Calculated properties

1. Na2Ti4O9 (sodium tetratitanate) (P-3c1, trigonal): DFT (r2SCAN) shear modulus 51 GPa, Young's modulus 133 GPa
2. U2BiSe (R-3m, rhombohedral): DFT (r2SCAN) largest atomic moment 2.72 μB, magnetisation 0.00 T, size of the spin polarisation at Fermi level 0.00 %, lead of parallel spins over the best other order -31 meV per magnetic atom
3. SrInBS4 (I222, orthorhombic): HSEsol magnetic moment 0.00 μB per atom
4. KPtO3 (Pn-3, cubic): DFT (r2SCAN) volume 14.2 Å³ per atom